PBEsol predicts that the (11-20) surface of CdCN2 in R-3m (8.8 Å film) has an electron affinity (EA) of 2.8 eV.